First-principles data

MnSn4 in Fmmm, neutral O interstitial, 30-atom cell / DFT-PBEsol (remark: doubtful: a label or description may not fit the structure that was computed) / maximum displacement of a host atom from its unrelaxed position: 1.039 Å
ZrTi2AgN in P4/mmm, neutral N interstitial, 30-atom cell / DFT-r2SCAN / maximum displacement of a host atom from its unrelaxed position: 0.195 Å